Pu$_2$TlCs$_3$Cl$_9$ (C2/m) / r²SCAN+rVV10 / formation energy: -2.2 eV per atom
Cr$_2$NdRbO$_8$ (P$\bar{3}$m1) / r²SCAN / formation energy: -2.4 eV per atom
BaGe$_3$ (P6$_3$/mmc) / r²SCAN / formation energy: -0.4 eV per atom
YbCa$_5$O$_6$ (C2/m) / r²SCAN / formation energy: -3.2 eV per atom
IrPd$_2$Te$_6$ (C2/m) / r²SCAN+rVV10 / formation energy: -0.3 eV per atom
Sc$_5$AgTe$_8$ (F$\bar{4}$3m) / r²SCAN+rVV10 / formation energy: -1.2 eV per atom
Ba2Pt4AgGe3 (P-4m2) / r²SCAN / formation energy: -0.7 eV per atom
Bi$_2$AuRh$_2$ (P4/mbm) / r²SCAN / formation energy: 0.0 eV per atom
BeLi$_6$O$_4$ (P6$_3$mc) / r²SCAN / formation energy: -2.2 eV per atom
Zn$_4$Au$_2$Hf$_3$ (C2/m) / r²SCAN / formation energy: -0.4 eV per atom
ThMnRbS$_3$ (Cmcm) / r²SCAN+rVV10 / formation energy: -1.7 eV per atom
InRb$_2$At$_6$O$_{18}$ (R$\bar{3}$) / r²SCAN / formation energy: -0.7 eV per atom
C$_{15}$H$_{16}$O$_2$S$_2$ (P$\bar{1}$) / r²SCAN+rVV10 / formation energy: -0.1 eV per atom
PaBa$_2$Tl$_3$O$_6$ (C2/m) / r²SCAN / formation energy: -2.4 eV per atom
SnLiNaAs$_2$ (C2/m) / r²SCAN+rVV10 / formation energy: -0.4 eV per atom
ZrMg$_2$Sc$_4$ (Cmmm) / r²SCAN / formation energy: 0.1 eV per atom
YGdS$_3$ (Pnma) / r²SCAN / formation energy: -2.4 eV per atom
ordered Zr$_{0.2}$Ti$_{0.8}$Pd (P4/mmm) / r²SCAN / formation energy: -0.5 eV per atom
Sc4GeC2Sb (P-6m2) / r²SCAN / formation energy: -0.8 eV per atom
NiCoTiMg (F$\bar{4}$3m) / r²SCAN / formation energy: -0.2 eV per atom
C$_8$H$_{22}$MnSi$_2$ (P$\bar{1}$) / r²SCAN+rVV10 / formation energy: -0.2 eV per atom
Tm$_2$NdNa$_3$Se$_6$ (C2/m) / r²SCAN+rVV10 / formation energy: -2.0 eV per atom
La3Pd3Cu2 (Cmcm) / r²SCAN / formation energy: -0.6 eV per atom
La2RhAgC (P4/mmm) / r²SCAN / formation energy: -0.4 eV per atom
Pt$_{14}$NiV (P4/mmm) / r²SCAN / formation energy: -0.2 eV per atom
O'-form P$_2$O$_5$ / r²SCAN+rVV10 / formation energy: -2.2 eV per atom; vs expt.: P4O10 (hexagonal, R3c): formation enthalpy -2984 kJ/mol (298.15 K, relative to white P)
Ag$_4$LiF$_5$ (I4) / r²SCAN / formation energy: -1.5 eV per atom
Zr5Cr (P4/mmm) / r²SCAN / formation energy: 0.1 eV per atom
Zn$_4$ScGd (P6/mmm) / r²SCAN / formation energy: -0.4 eV per atom
In$_2$YF$_4$ (I4/mmm) / r²SCAN / formation energy: -3.0 eV per atom
Al$_2$Cu$_3$Ca$_2$ (C2/m) / r²SCAN / formation energy: -0.2 eV per atom
La$_4$PN$_2$ (Cmcm) / r²SCAN / formation energy: -1.4 eV per atom